Simulation summary

Compound & System & Theory & Remark & Interatomic potential at 2 Å [eV] & Interatomic potential at 2.2 Å [eV] & Interatomic potential at 2.4 Å [eV] \\
\hline
free pair of neutral tellurium and lead atoms & lowest electronic state found, relative to the separate atoms & scalar-relativistic r2SCAN & not checked against measurements; lacks spin-orbit coupling, which matters here & 2.007 & -1.900 & -3.477 \\